[PET-MAD-S 1.6 (machine-learned potential)] ordered Sn₀.₄Ge₀.₆Se (R3̄m): formation energy = -0.24 eV/atom
[RPA@r2SCAN] Ca₂MgS₃ (P3̄m1) (remark: doubtful: it includes the strain energy of another functional's geometry): formation energy = -2.26 eV/atom
[r²SCAN] Sn₆S₂SeTe₃ (Pmmm): formation energy = -0.26 eV/atom
[r2SCAN+D3(BJ)-ATM] Hf4Si2CN (P-3m1): formation energy = -1.05 eV/atom